crystal & system & method & remark & ¹⁷O isotropic hfcc [MHz] & smallest-magnitude principal value of the ¹⁷O hyperfine tensor [MHz] & ¹⁷O hyperfine coupling A$_{yy}$ (intermediate-magnitude principal value) [MHz] & principal ¹⁷O hyperfine coupling constant of largest magnitude [MHz] \\
\hline
amorphous InGaZnO$_{4}$ (a-InGaZnO$_{4}$) & O atom (neighbours Zn at 1.99 Å (which has 5 O), In at 2.03 Å (5 O), In at 2.05 Å (5 O); 1.57 Å from the defect) at an O vacancy (charge +1; the missing O was bonded to 3 In and 1 Ga; nearest metals In at 2.0 Å, In at 2.1 Å, In at 2.4 Å, Ga at 2.4 Å and Ga at 2.9 Å) & HSE06 on r2SCAN geometries & not checked against measurements; a learned potential made the glass; this form is never the stable one in HSE06 & -59.4 & -48.2 & -48.6 & -81.5 \\
amorphous gallium-zinc oxide (1:1 Ga:Zn) & O atom (neighbours Ga at 1.82 Å (which has 4 O), Ga at 1.89 Å (3 O), Ga at 1.93 Å (5 O); 2.98 Å from the defect) at an O vacancy holding one H (charge 0; as H on metal; the missing O was bonded to 2 Ga and 2 Zn; nearest metals Ga at 1.6 Å, Ga at 1.7 Å, Zn at 2.1 Å, Zn at 2.4 Å and Zn at 2.9 Å) & r2SCAN meta-GGA & not checked against measurements; a learned potential made the glass; this form is never the stable one in HSE06 & -30.1 & -22.2 & -22.3 & -45.8 \\
amorphous indium-zinc oxide (1:2 In:Zn) & O atom (neighbours Zn at 1.94 Å (which has 4 O), Zn at 1.94 Å (3 O), In at 2.28 Å (5 O), In at 2.35 Å (6 O); 2.55 Å from the defect) at an O vacancy (charge +1; the missing O was bonded to 4 Zn; nearest metals Zn at 1.9 Å, Zn at 1.9 Å, Zn at 2.0 Å, Zn at 2.4 Å and Zn at 3.4 Å) & r2SCAN meta-GGA & not checked against measurements; a learned potential made the glass; it may ionize in a larger cell; this form is never the stable one in HSE06 & -45.4 & -36.6 & -36.6 & -63.1 \\
amorphous In-Ga oxide (In:Ga = 1:2) & O atom (neighbours Ga at 1.94 Å (which has 5 O), Ga at 2.10 Å (6 O), In at 2.25 Å (5 O), In at 2.28 Å (3 O); 2.38 Å from the defect) at an O vacancy holding one H (charge 0; as H on metal; the missing O was bonded to 2 In and 1 Ga; nearest metals Ga at 1.8 Å, In at 2.2 Å, In at 2.3 Å, Ga at 3.0 Å and Ga at 3.4 Å) & r2SCAN meta-GGA & not checked against measurements; a learned potential made the glass; this form is never the stable one in HSE06 & -25.9 & -17.3 & -17.7 & -42.7 \\
amorphous Ga$_{2}$O$_{3}$ (a-Ga$_{2}$O$_{3}$) & O atom (neighbours Ga at 1.86 Å (which has 4 O), Ga at 1.95 Å (5 O), Ga at 2.15 Å (5 O); 2.62 Å from the defect) at an O vacancy holding one H (charge 0; as H on metal; the missing O was bonded to 3 Ga; nearest metals Ga at 1.2 Å, Ga at 1.8 Å, Ga at 2.5 Å, Ga at 3.1 Å and Ga at 3.2 Å) & LAK on r2SCAN geometries & not checked against measurements; a learned potential made the glass; this form is never the stable one in HSE06 & -50.1 & -36.1 & -36.6 & -77.6 \\
amorphous In-Zn oxide (In:Zn = 1:1) & O atom (neighbours Zn at 1.93 Å (which has 3 O), Zn at 1.97 Å (4 O), Zn at 1.97 Å (4 O), In at 2.30 Å (6 O); 3.16 Å from the defect) at an O vacancy (charge +1; the missing O was bonded to 2 In and 3 Zn; nearest metals Zn at 1.9 Å, In at 2.2 Å, Zn at 2.4 Å, Zn at 2.6 Å and In at 2.6 Å) & LAK on r2SCAN geometries & not checked against measurements; a learned potential made the glass; it may ionize in a larger cell; this form is never the stable one in HSE06 & -36.5 & -27.7 & -27.7 & -54.2 \\
amorphous In-Ga-Zn-O (In:Ga:Zn = 1:4:1) & O atom (neighbours Ga at 1.84 Å (which has 4 O), Ga at 1.89 Å (3 O), In at 2.13 Å (6 O); 3.03 Å from the defect) at an O vacancy (charge +1; the missing O was bonded to 1 In and 2 Ga; nearest metals Ga at 1.8 Å, Ga at 2.0 Å, In at 3.1 Å, Ga at 3.2 Å and Zn at 3.3 Å) & LAK on r2SCAN geometries & not checked against measurements; a learned potential made the glass; this form is never the stable one in HSE06 & -67.7 & -55.5 & -55.7 & -92.1 \\
amorphous In-Ga-Zn-O (In:Ga:Zn = 3:1:1) & O atom (neighbours Zn at 2.08 Å (which has 4 O), In at 2.12 Å (5 O), In at 2.16 Å (4 O), In at 2.19 Å (6 O); 2.91 Å from the defect) at an O vacancy (charge +1; the missing O was bonded to 3 In and 1 Ga; nearest metals Ga at 1.7 Å, In at 2.2 Å, In at 2.5 Å, In at 2.9 Å and In at 3.4 Å) & LAK on r2SCAN geometries & not checked against measurements; a learned potential made the glass; this form is never the stable one in HSE06 & -42.4 & -31.7 & -32.0 & -63.4 \\
amorphous In-Ga-Zn-O (In:Ga:Zn = 4:2:3) & O atom (neighbours Ga at 1.85 Å (which has 4 O), Zn at 1.99 Å (4 O), In at 2.20 Å (5 O), In at 2.54 Å (4 O); 3.18 Å from the defect) at an O vacancy (charge +1; the missing O was bonded to 2 In and 2 Zn; nearest metals In at 1.9 Å, Zn at 2.2 Å, In at 2.3 Å, Zn at 2.6 Å and In at 3.4 Å) & r2SCAN meta-GGA & not checked against measurements; a learned potential made the glass; this form is never the stable one in HSE06 & -89.0 & -74.0 & -75.0 & -118 \\
amorphous In-Ga-Zn-O (In:Ga:Zn = 3:1:2) & O atom (neighbours Zn at 2.06 Å (which has 4 O), In at 2.09 Å (6 O), In at 2.12 Å (5 O); 2.38 Å from the defect) at interstitial H (charge 0; as H on metal; nearest metals Zn at 1.7 Å, Zn at 1.9 Å, Zn at 2.7 Å, In at 3.0 Å and Zn at 3.1 Å) & LAK on r2SCAN geometries & a learned potential made the glass; the structure isn't a minimum in HSE06; this form is never the stable one in HSE06 & -61.0 & -40.0 & -40.0 & -102 \\
amorphous In-Ga-Zn-O (In:Ga:Zn = 1:1:2) & O atom (neighbours In at 2.03 Å (which has 5 O), In at 2.06 Å (4 O), Zn at 2.06 Å (5 O); 3.49 Å from the defect) at an O vacancy holding one H (charge 0; as H on metal; the missing O was bonded to 1 In and 2 Zn; nearest metals Zn at 1.8 Å, Zn at 2.2 Å, Zn at 2.8 Å, In at 3.0 Å and Zn at 3.3 Å) & HSE06 on r2SCAN geometries & not checked against measurements; a learned potential made the glass; it may ionize in a larger cell; this form is never the stable one in HSE06 & -75.0 & -57.0 & -58.0 & -109 \\
amorphous In-Ga-Zn oxide (In:Ga:Zn = 5:1:3) & O atom (neighbours Ga at 1.88 Å (which has 3 O), Ga at 1.91 Å (4 O), Zn at 2.10 Å (5 O), In at 2.33 Å (5 O); 2.9 Å from the defect) at an O vacancy (charge +1; the missing O was bonded to 1 Ga and 2 Zn; nearest metals Ga at 1.8 Å, Zn at 2.0 Å, Zn at 2.2 Å, In at 2.9 Å and Ga at 3.4 Å) & r2SCAN meta-GGA & not checked against measurements; a learned potential made the glass; this form is never the stable one in HSE06 & -33.1 & -25.4 & -25.6 & -48.2 \\
amorphous indium-zinc oxide (1:3 In:Zn) & O atom (neighbours Zn at 1.98 Å (which has 4 O), Zn at 2.06 Å (5 O), Zn at 2.08 Å (4 O), In at 2.36 Å (4 O); 2.64 Å from the defect) at an O vacancy (charge +1; the missing O was bonded to 1 In and 3 Zn; nearest metals In at 1.9 Å, Zn at 2.0 Å, Zn at 2.1 Å, Zn at 2.3 Å and Zn at 3.4 Å) & HSE06 on r2SCAN geometries & not checked against measurements; a learned potential made the glass; it may ionize in a larger cell; this form is never the stable one in HSE06 & -63.0 & -49.7 & -49.9 & -89.4 \\
amorphous indium-zinc oxide (2:1 In:Zn) & O atom (neighbours Zn at 1.98 Å (which has 5 O), Zn at 2.02 Å (4 O), In at 2.14 Å (5 O); 2.31 Å from the defect) at interstitial H (charge 0; as H on metal; nearest metals Zn at 1.7 Å, Zn at 2.4 Å, In at 2.8 Å, In at 3.1 Å and Zn at 3.2 Å) & r2SCAN meta-GGA & a learned potential made the glass; the structure isn't a minimum in HSE06; this form is never the stable one in HSE06 & -57.0 & -30.0 & -30.0 & -110 \\
amorphous In-Ga-Zn-O (In:Ga:Zn = 1:1:4) & O atom (neighbours Zn at 1.91 Å (which has 4 O), Zn at 1.94 Å (4 O), Zn at 1.95 Å (3 O), Zn at 2.09 Å (4 O); 3.51 Å from the defect) at an O vacancy (charge +1; the missing O was bonded to 4 Zn; nearest metals Zn at 1.9 Å, Zn at 2.1 Å, Zn at 2.3 Å, Zn at 3.1 Å and In at 3.5 Å) & LAK on r2SCAN geometries & not checked against measurements; a learned potential made the glass; this form is never the stable one in HSE06 & -31.7 & -24.1 & -24.3 & -46.7 \\
amorphous In-Ga-Zn-O (In:Ga:Zn = 2:2:1) & O atom (neighbours Zn at 1.95 Å (which has 4 O), Ga at 1.97 Å (6 O), Zn at 2.03 Å (4 O), In at 2.24 Å (6 O); 2.54 Å from the defect) at interstitial H (charge 0; as H on metal; nearest metals Zn at 2.0 Å, Zn at 2.1 Å, Ga at 2.8 Å, Zn at 2.9 Å and Ga at 3.0 Å) & HSE06 on r2SCAN geometries & a learned potential made the glass; this form is never the stable one in HSE06 & -32.7 & -22.7 & -22.8 & -52.7 \\
amorphous In-Ga-Zn-O (In:Ga:Zn = 2:1:1) & O atom (neighbours Zn at 1.86 Å (which has 3 O), In at 2.21 Å (6 O), In at 2.22 Å (5 O), In at 2.29 Å (5 O); 2.74 Å from the defect) at an O vacancy (charge +1; the missing O was bonded to 3 In and 1 Zn; nearest metals In at 2.0 Å, Zn at 2.1 Å, In at 2.3 Å, In at 2.3 Å and In at 3.7 Å) & LAK on r2SCAN geometries & not checked against measurements; a learned potential made the glass; it may ionize in a larger cell; this form is never the stable one in HSE06 & -80.0 & -70.0 & -70.0 & -98.0 \\
amorphous indium-gallium oxide (1:5 In:Ga) & O atom (neighbours Ga at 1.81 Å (which has 4 O), In at 2.13 Å (5 O), In at 2.13 Å (6 O); 2.44 Å from the defect) at interstitial H (charge 0; as H on metal; nearest metals Ga at 2.2 Å, In at 2.8 Å, Ga at 2.8 Å, Ga at 3.0 Å and Ga at 3.1 Å) & HSE06 on r2SCAN geometries & a learned potential made the glass; the structure isn't a minimum in HSE06; this form is never the stable one in HSE06 & -25.8 & -11.6 & -12.0 & -53.7 \\
amorphous In-Ga-Zn-O (In:Ga:Zn = 1:3:2) & O atom (neighbours Ga at 1.83 Å (which has 4 O), Ga at 1.88 Å (3 O), Ga at 1.90 Å (4 O); 3.08 Å from the defect) at an O vacancy holding one H (charge 0; as H on metal; the missing O was bonded to 3 Ga; nearest metals Ga at 1.9 Å, Ga at 1.9 Å, Ga at 2.0 Å, Ga at 3.3 Å and Ga at 3.3 Å) & r2SCAN meta-GGA & not checked against measurements; a learned potential made the glass; it may ionize in a larger cell; this form is never the stable one in HSE06 & -83.0 & -74.0 & -75.0 & -99.0 \\